Ag on the Ti site at the (113) twin boundary in C54 TiSi₂, most stable site, 1 solute per 0.72 nm² of boundary area, axes chosen so a is shortest and c longest by DFT-r2SCAN → r_min(Ag–Si) measured from the solute 2.55 Å, r_min(Ag–Ti) measured from the solute 3.12 Å, q_Bader of the Ag solute -0.38 e, Voronoi cell volume of the Ag solute 16.3 Å^3